DFT results

An O atom (bonded to 3 In and 1 Zn; 3.43 Å from the defect) at interstitial H (charge -1; as a hydroxyl; nearest metals Zn at 2.5 Å, Ga at 2.7 Å, Ga at 2.8 Å, Zn at 2.8 Å and In at 2.9 Å) in a-InGaZnO4 cooled at a rate of 3 × 10¹² K/s was studied in DFT (r2SCAN) (remark: such values missed their lab check; a learned potential made the glass; metals trap two of the electrons, and in HSE06 such forms are almost never as stable as charge +1), where its C_Q(¹⁷O) equals 1.31 MHz and its electric field gradient asymmetry parameter equals 0.41.